| compound | space group | case | functional | ionization energy [eV] |
|---|---|---|---|---|
| Sc6WO12 | R-3 | (0001) surface | r2SCAN | 7.1 |
| (11-20) GaCrO₃ surface | R3c | - | r2SCAN | 5.6 |
| (001) SiOS surface | P2₁2₁2₁ | - | r²SCAN+D4 | 7.2 |
| (0001) Cu₂MnTe₂ surface | R-3m | - | r²SCAN+rVV10 | 4.7 |